Simulation summary

optB88-vdW on rev-vdW-DF2 geometries predicts that an ordered monolayer of the carboxylic acid C9H18O2 (R-COOH → RCOO* + ½ H2, R = octyl) on clean Ta(110) single-crystal surface (coverage 5.21 molecules nm⁻², 2 per surface cell) (remark: this kind of calculation missed its lab check; such changes were mostly too negative; noisy by about 0.05 eV; a carboxylate has bent over, and binds through its carbon too) has a Φ_coated − Φ_uncoated of -1.23 eV.

rev-vdW-DF2 gives an ordered monolayer of the carboxylic acid C9H18O2 (R-COOH → RCOO* + ½ H2, R = octyl) on bare Nb(110) (3.72 molecules per nm², 2 per cell) (remark: this kind of calculation missed its lab check; such changes were mostly too negative; a carboxylate has bent over, and binds through its carbon too) a Φ_coated − Φ_uncoated of -1.02 eV.

optB88-vdW on rev-vdW-DF2 geometries predicts that an ordered monolayer of the sulfonic acid C4H10O3S (R-SO3H → RSO3* + ½ H2, R = butyl) on clean Ag(111) single-crystal surface (coverage 3.47 molecules nm⁻², 1 per surface cell) (remark: this kind of calculation missed its lab check; such changes were mostly too negative; noisy by about 0.05 eV) has a Φ_coated − Φ_uncoated of -0.76 eV.

BEEF-vdW on rev-vdW-DF2 geometries gives an ordered monolayer of the sulfonic acid C4H10O3S (R-SO3H → RSO3* + H*, R = butyl, H* on a surface anion) on wurtzite ZnO, clean (10-10) surface (coverage 3.98 molecules nm⁻², 2 per surface cell) (remark: this kind of calculation missed its lab check; such changes were mostly too negative) a WF shift vs. uncoated substrate (flat-band vacuum-level step) of -0.52 eV.

r2SCAN+rVV10 on rev-vdW-DF2 geometries gives an ordered monolayer of the phosphonic acid C6H7O3P (R-PO(OH)2 → RPO3H* + H*, R = phenyl, H* on a surface anion) on clean β-Ga2O3 (010) surface (coverage 2.91 molecules nm⁻², 2 per surface cell) (remark: this kind of calculation missed its lab check; such changes were mostly too negative; protons moved, so the layer isn't quite the equation's product; includes a rearrangement of the surface) a WF shift vs. uncoated substrate (flat-band vacuum-level step) of -1.09 eV.

r2SCAN+rVV10 on rev-vdW-DF2 geometries gives an ordered monolayer of the carboxylic acid C12H22O2 (R-COOH → RCOO* + ½ H2, R = undec-10-enyl) on clean Al(111) single-crystal surface (coverage 4.84 molecules nm⁻², 1 per surface cell) (remark: this kind of calculation missed its lab check; such changes were mostly too negative; a thicker slab binds a little more weakly) a Φ_coated − Φ_uncoated of -1.53 eV.

r2SCAN+rVV10 on rev-vdW-DF2 geometries gives an ordered monolayer of the carboxylic acid C11H5F17O2 (R-COOH → RCOO* + H*, R = 1H,1H,2H,2H-perfluorodecyl, H* on a surface anion) on clean MgO(100) surface (coverage 3.79 molecules nm⁻², 2 per surface cell) (remark: this kind of calculation missed its lab check; such changes were mostly too negative) a WF shift vs. uncoated substrate (flat-band vacuum-level step) of 2.93 eV.

BEEF-vdW on rev-vdW-DF2 geometries gives an ordered monolayer of the thiol C8H18S (R-SH → RS* + ½ H2, R = octyl) on clean NiAl(110) surface (coverage 4.33 molecules nm⁻², 1 per surface cell) (remark: this kind of calculation missed its lab check; such changes were mostly too negative) a Φ_coated − Φ_uncoated of -1.21 eV.

r2SCAN+rVV10 on rev-vdW-DF2 geometries gives an ordered monolayer of the carboxylic acid C9H18O2 (R-COOH → RCOO* + ½ H2, R = octyl) on clean Rh(111) single-crystal surface (coverage 4.02 molecules nm⁻², 1 per surface cell) (remark: this kind of calculation missed its lab check; such changes were mostly too negative) a Φ_coated − Φ_uncoated of -1.36 eV.

r2SCAN+rVV10 on rev-vdW-DF2 geometries gives an ordered monolayer of the carboxylic acid C7H5F9O2 (R-COOH → RCOO* + ½ H2, R = 1H,1H,2H,2H-perfluorohexyl) on clean RuAl(110) surface (coverage 2.66 molecules nm⁻², 1 per surface cell) (remark: this kind of calculation missed its lab check; r2SCAN+rVV10's magnetism here may be an artefact; such changes were mostly too negative) a Φ_coated − Φ_uncoated of -0.82 eV.

BEEF-vdW on rev-vdW-DF2 geometries predicts that an ordered monolayer of the thiol C10H5F17S (R-SH → RS* + ½ H2, R = 1H,1H,2H,2H-perfluorodecyl) on clean θ-TaN(0001) (Ta-terminated) (coverage 2.69 molecules nm⁻², 1 per surface cell) (remark: this kind of calculation missed its lab check; such changes were mostly too negative) has a Φ_coated − Φ_uncoated of -0.65 eV.

BEEF-vdW on rev-vdW-DF2 geometries gives an ordered monolayer of the phosphonic acid C11H25O3P (R-PO(OH)2 → RPO3H* + ½ H2, R = undecyl) on clean Ir(111) single-crystal surface (coverage 4.49 molecules nm⁻², 2 per surface cell) (remark: this kind of calculation missed its lab check; such changes were mostly too negative) a Φ_coated − Φ_uncoated of -1.95 eV.

BEEF-vdW on rev-vdW-DF2 geometries predicts that an ordered monolayer of the phosphonic acid C8H19O3P (R-PO(OH)2 → RPO3H* + ½ H2, R = octyl) on bare Cu(110) (3.19 molecules per nm², 2 per cell) (remark: this kind of calculation missed its lab check; such changes were mostly too negative; a thicker slab binds a little more weakly) has a Φ_coated − Φ_uncoated of -0.99 eV.

optB88-vdW on rev-vdW-DF2 geometries predicts that an ordered monolayer of the carboxylic acid C11H5F17O2 (R-COOH → RCOO* + H*, R = 1H,1H,2H,2H-perfluorodecyl, H* on a surface anion) on bare tetragonal SrTiO3(001), TiO2-ended (coverage 2.2 molecules nm⁻², 2 per surface cell) (remark: this kind of calculation missed its lab check; such changes were mostly too negative) has a WF shift vs. uncoated substrate (flat-band vacuum-level step) of -0.27 eV.

r2SCAN+rVV10 on rev-vdW-DF2 geometries gives an ordered monolayer of the phosphonic acid C18H39O3P (R-PO(OH)2 → RPO3* + H2, R = octadecyl) on clean Au(111) single-crystal surface (coverage 3.43 molecules nm⁻², 1 per surface cell) (remark: this kind of calculation missed its lab check; such changes were mostly too negative; without the herringbone reconstruction) a Φ_coated − Φ_uncoated of 0.15 eV.

BEEF-vdW on rev-vdW-DF2 geometries predicts that an ordered monolayer of the phosphonic acid C18H39O3P (R-PO(OH)2 → RPO3H* + ½ H2, R = octadecyl) on clean Co(0001) single-crystal surface (coverage 4.76 molecules nm⁻², 1 per surface cell) (remark: this kind of calculation missed its lab check; such changes were mostly too negative) has a Φ_coated − Φ_uncoated of -1.43 eV.